| compound | symmetry | observed | method | ΔE_f [eV/atom] |
|---|---|---|---|---|
| orthorhombic KV2O4(IO3)3 | Ima2 | - | vdW-DF2 | -1.35 |
| monoclinic CePO4 | P21/c | formation enthalpy = -1939 kJ/mol, or -3.349 eV/atom (monoclinic) | rev-vdW-DF2 | -3.06 |